the reaction CHCHC(O)CHC* + O* → CCHC(O)CHC* + OH* on Ru(0001) / rev-vdW-DF2 (remark: this method missed its lab check) / activation barrier with respect to the separately adsorbed reactants: 1.49 eV
the reaction CH3C(CH2)N* + O* → CH3C(CH)N* + OH* on Mo(321) / RPBE//rev-vdW-DF2 / activation barrier with respect to the separately adsorbed reactants: 1.00 eV
the reaction CH2CHCH2* + O* → CH2CCH2* + OH* on Ir(211) / rev-vdW-DF2 (remark: this method missed its lab check; a much lower path may exist) / activation barrier with respect to the separately adsorbed reactants: 2.17 eV
surface reaction CH$_3$CH(CH$_3$)NC(CH$_3$)N(ads) + O(ads) → CH$_3$C(CH$_3$)NC(CH$_3$)N(ads) + OH(ads) on Cu(111) / r²SCAN+rVV10//rev-vdW-DF2 (remark: the same calculation in rev-vdW-DF2 missed its lab check) / activation barrier with respect to the separately adsorbed reactants: 1.07 eV
the reaction H2O* + Br* → HBr* + OH* on Si-terminated hexagonal MoSi2(10-11) / RPBE//rev-vdW-DF2 (remark: the surface itself rearranges) / activation barrier with respect to the separately adsorbed reactants: 0.58 eV
the reaction Rh(cod)* + O* → Rh* + cyclo[CH(O)CH2CH2CHCHCH2CH2CH]* on Rh(211), cod: 1,5-cyclooctadiene / r²SCAN+rVV10//rev-vdW-DF2 (remark: the same calculation in rev-vdW-DF2 missed its lab check; the saddle has no imaginary mode on a rigid slab; the saddle is only one stage's, and another may be higher; DFT didn't follow the whole path; the slab's lower magnetic state isn't used) / activation barrier with respect to the separately adsorbed reactants: 2.67 eV
surface reaction WF$_6$(ads) + Si(ads) → WF$_5$(ads) + SiF(ads) on W(110) / optB88-vdW//rev-vdW-DF2 (remark: the same calculation in rev-vdW-DF2 missed its lab check; an adsorbed state has a lower form, perhaps behind a barrier) / activation barrier with respect to the separately adsorbed reactants: 0.71 eV